{"compound": "Sc₃Hf₂AlRh₆", "space_group": "Immm", "system": "-3.6% biaxial strain in the (010) plane", "method": "r²SCAN", "volume [Å³/atom]": 16.1}
{"compound": "HfZr3", "space_group": "Pmm2", "method": "HSE", "remark": "doubtful", "mean Fermi velocity [10⁵ m/s]": 4.895}
{"compound": "RbNaTeCl6", "space_group": "P312", "system": "-3.6% uniaxial strain along [1-100], other dimensions held", "method": "PET-OMat-S (machine-learned potential)", "energy relative to the unstrained cell [meV/atom]": 2.618, "uniaxial stress, positive in tension [GPa]": -0.675}
{"compound": "cubic Heusler Mn₃Ga", "method": "HSE", "remark": "not the ground state; doubtful", "lowest optical phonon at the zone centre (negative if imaginary) [cm⁻¹]": 149.4}